{"formula": "benzene adsorbed on β-Si3N4(0001) with 6.0 NH2 and 6.0 NH per nm²", "case": "coverage 0.67 per nm², intact", "xc": "HSE06-D3//r2SCAN+rVV10", "remark": "not checked against measurements", "adsorption energy (negative if bound) [eV]": -0.42}
{"formula": "periodic (110) heterostructure of rutile-structured TiO2 and HfO2", "case": "3 and 1 cation planes in turn, stress-free, space group Pm, the ideal rutile cell's axes a ≤ b", "xc": "PBEsol on r2SCAN+rVV10 geometries", "remark": "not checked against measurements; the rutile cell can't hold a distortion that may lower it", "mean Born effective charge of Ti along a [e]": 5.40, "mean Born effective charge of Ti along b [e]": 5.40, "mean Born effective charge of Ti along c [e]": 7.20, "mean Born effective charge of Hf along a [e]": 6.17, "mean Born effective charge of Hf along b [e]": 6.17, "mean Born effective charge of Hf along c [e]": 6.15}